We ran PBE0-D3(BJ) on the gas-phase reaction Zn(NH2)(NMe2) → Zn(NH2) + NMe2 (remark: not checked against measurements) and found that its bond dissociation enthalpy at 298 K is 273.5 kJ mol⁻¹ and its reaction entropy at 298 K and 1 bar is 170 J/(mol K).